Q: What does r2SCAN+rVV10 give for C11H14N4 (#2)?
A: The nearest-neighbour H–N distance is 1.02 angstrom, the nearest-neighbour C–H distance is 1.08 angstrom, the nearest-neighbour C–N distance is 1.33 angstrom and the minimum N–N interatomic distance is 1.35 angstrom.

Task: estimate the r2SCAN meta-GGA result for Al12Cu7Y2 (#147).
Answer: nearest-neighbour Cu–Al distance 2.47 angstrom and nearest-neighbour Y–Cu distance 3.04 angstrom

Task: estimate the r2SCAN meta-GGA result for Al4AgCu3Ca2 (#115).
Answer: nearest-neighbour Cu–Al distance 2.45 angstrom, nearest-neighbour Ag–Al distance 2.55 angstrom and nearest-neighbour Ca–Cu distance 3.19 angstrom

Task: estimate the r2SCAN meta-GGA result for Au2Sr2AsP (#187).
Answer: nearest-neighbour Au–As distance 2.55 angstrom, nearest-neighbour Au–P distance 2.55 angstrom and nearest-neighbour Sr–P distance 3.30 angstrom

Q: What does r2SCAN+rVV10 give for Pb2Li3Br7 (#36)?
A: The nearest-neighbour Li–Br distance is 2.47 angstrom and the nearest-neighbour Pb–Br distance is 2.93 angstrom.

Q: What does r2SCAN+U+rVV10 give for TiFr3Cl6 (#15)?
A: The nearest-neighbour Ti–Cl distance is 2.44 angstrom and the nearest-neighbour Fr–Cl distance is 3.52 angstrom.

Q: What does r2SCAN+rVV10 give for Y8NTe4Se3 (#166)?
A: The nearest-neighbour Y–N distance is 2.51 angstrom, the nearest-neighbour Y–Se distance is 2.80 angstrom and the nearest-neighbour Y–Te distance is 3.06 angstrom.

Q: What does r2SCAN meta-GGA give for YLa3N4 (#221)?
A: The nearest-neighbour La–N distance is 2.61 angstrom and the nearest-neighbour Y–N distance is 2.61 angstrom.

Q: What does r2SCAN meta-GGA give for Ba14SrIr (Imm2)?
A: The nearest-neighbour Ba–Ir distance is 3.06 angstrom, the minimum Ba–Ba interatomic distance is 3.85 angstrom and the nearest-neighbour Ba–Sr distance is 4.21 angstrom.

Task: estimate the r2SCAN meta-GGA result for Sn4Ag4Pr3 (#71).
Answer: nearest-neighbour Ag–Sn distance 2.78 angstrom, nearest-neighbour Pr–Sn distance 3.27 angstrom and nearest-neighbour Pr–Ag distance 3.32 angstrom

Q: What does r2SCAN meta-GGA give for Mo2Er2C3 (#12)?
A: The nearest-neighbour Mo–C distance is 2.02 angstrom and the nearest-neighbour Er–C distance is 2.39 angstrom.

Q: What does r2SCAN meta-GGA give for Sn2PtPdHf2 (#6)?
A: The nearest-neighbour Pd–Sn distance is 2.72 angstrom, the nearest-neighbour Hf–Pt distance is 2.73 angstrom, the nearest-neighbour Hf–Pd distance is 2.74 angstrom and the nearest-neighbour Pt–Sn distance is 2.74 angstrom.

Q: What does r2SCAN meta-GGA give for Sn2Zn9Y3 (#71)?
A: The minimum Zn–Zn interatomic distance is 2.42 angstrom, the nearest-neighbour Zn–Sn distance is 2.66 angstrom and the nearest-neighbour Y–Zn distance is 3.04 angstrom.

Task: estimate the r2SCAN meta-GGA result for RuZnCsF6 (#74).
Answer: nearest-neighbour Zn–F distance 1.96 angstrom, nearest-neighbour Ru–F distance 1.98 angstrom and nearest-neighbour Cs–F distance 3.16 angstrom

Task: estimate the r2SCAN meta-GGA result for Rb2CuCr4O14·2H2O (#2).
Answer: nearest-neighbour O–H distance 0.98 angstrom, nearest-neighbour Cr–O distance 1.59 angstrom, nearest-neighbour Cu–O distance 1.93 angstrom and nearest-neighbour Rb–O distance 2.85 angstrom

Task: estimate the r2SCAN+rVV10 result for Pa3Sb4 (#220).
Answer: nearest-neighbour Pa–Sb distance 3.13 angstrom

Task: estimate the r2SCAN meta-GGA result for Rh6B3As (P21/m).
Answer: nearest-neighbour Rh–B distance 2.08 angstrom and nearest-neighbour Rh–As distance 2.43 angstrom

Task: estimate the r2SCAN meta-GGA result for SrPd2Ag (R-3m).
Answer: nearest-neighbour Pd–Ag distance 2.76 angstrom, nearest-neighbour Sr–Pd distance 3.15 angstrom and nearest-neighbour Sr–Ag distance 3.23 angstrom

Task: estimate the r2SCAN+U result for Al9Fe2Si4O24 (#12).
Answer: nearest-neighbour Si–O distance 1.63 angstrom, nearest-neighbour Al–O distance 1.83 angstrom and nearest-neighbour Fe–O distance 1.86 angstrom

Task: estimate the r2SCAN meta-GGA result for RuNiTi4 (#123).
Answer: nearest-neighbour Ti–Ni distance 2.62 angstrom and nearest-neighbour Ti–Ru distance 2.64 angstrom

Task: estimate the r2SCAN meta-GGA result for MgCu2F8 (#14).
Answer: nearest-neighbour Cu–F distance 1.75 angstrom and nearest-neighbour Mg–F distance 1.98 angstrom

Q: What does r2SCAN meta-GGA give for GaRhRuGe (#216)?
A: The nearest-neighbour Rh–Ga distance is 2.61 angstrom, the nearest-neighbour Rh–Ge distance is 2.61 angstrom and the nearest-neighbour Ru–Ga distance is 2.61 angstrom.

Q: What does r2SCAN meta-GGA give for Rh2Cd5 (Pbam)?
A: The nearest-neighbour Rh–Cd distance is 2.75 angstrom.

Q: What does r2SCAN meta-GGA give for Rh3NiLa2Ge4 (#115)?
A: The nearest-neighbour Ni–Ge distance is 2.48 angstrom, the nearest-neighbour Rh–Ge distance is 2.48 angstrom and the nearest-neighbour La–Rh distance is 3.27 angstrom.